At the PBEsol level, BiCdKCl6 in P312, #149 shows an E_f of -1.32 eV per atom.

According to PET-OMat-S (machine-learned potential), InAl2P2Sb in I-4m2 (at 4 GPa) has an atomic volume of 24.1 A^3/atom.